Simulation summary

BaCu2BiSb (P4/nmm) / r2SCAN+rVV10 (remark: metallic, and in good metals electrons carry most of the heat) / B/G ratio: 2.20 / longitudinal acoustic velocity: 3.52 km/s / sound velocity vT (shear mode): 1.87 km/s / average speed of sound: 2.09 km/s / θD: 215 K / lower limit of lattice thermal conductivity: 0.48 W/(m K)
monoclinic C10H4F2I2N2 (C2/c, no. 15) / r2SCAN+rVV10 / closest C–H contact distance: 1.08 Å / closest C–N contact distance: 1.31 Å / closest C–F contact distance: 1.34 Å / nearest-neighbour C–C distance: 1.38 Å / closest C–I contact distance: 2.09 Å
trigonal Y3ScC2S2 (P3m1, no. 156) / DFT-HSE06 / calculated E_gap: 0.6 eV
monoclinic NpO2(SeO3) (P2_1/m, no. 11) / r2SCAN+rVV10 / density ρ: 6.43 g cm⁻³
rhombohedral Tl2MnCr3F12 (R-3m, no. 166) / r2SCAN+U / manganese site moment: -4.25 Bohr magnetons / chromium site moment: 2.67 Bohr magnetons
monoclinic Ni4CuSb (C2/m, no. 12) / DFT-r2SCAN / mean Bader basin volume V_Bader of Ni: 11.3 Å³ / mean Bader basin volume V_Bader of Cu: 11.0 Å³ / mean Bader basin volume V_Bader of Sb: 16.2 Å³
orthorhombic AgCrSnSe2S2 (Imm2, no. 44) / DFT-r2SCAN / electron density-of-states effective mass: 0.29 m₀ / effective density of states for electrons at T = 300 K: 3.9e+18 per cm³ / energy offset of the next same-spin conduction band: 0.12 eV / effective mass (holes): 1.6 m₀ / density of states effective mass of holes: 2.1 m₀ / NV (300 K): 7.5e+19 per cm³
orthorhombic CaAuAl4 (Cmcm, no. 63) / DFT-r2SCAN / Au 5d orbital occupancy per atom: 9.5 / centroid of the occupied Au 5d PDOS (EF = 0): -6.49 eV / Al 3p orbital occupancy per atom: 2.4 / centroid of the occupied Al 3p PDOS (EF = 0): -3.50 eV
orthorhombic YPtGa (Pnma, no. 62) / DFT-r2SCAN / C44: 57.7 GPa / C55: 15.3 GPa / C66: 28.6 GPa
Hg(ClO4)2·6H2O (P-3m1) / r2SCAN+rVV10 / average partial charge on mercury by Bader partitioning: 1.28 e / average partial charge on hydrogen by Bader partitioning: 0.62 e / average partial charge on chlorine by Bader partitioning: 3.32 e / average partial charge on oxygen by Bader partitioning: -1.10 e
orthorhombic Am3Si4 (Immm, no. 71) / DFT-r2SCAN / interband ε2 averaged over 800–2500 nm: 20
Zr3Co2Ir (Cmmm) / DFT-r2SCAN / C11: 240 GPa / C12: 106 GPa / C13: 129 GPa / C22: 238 GPa / C23: 122 GPa / C33: 221 GPa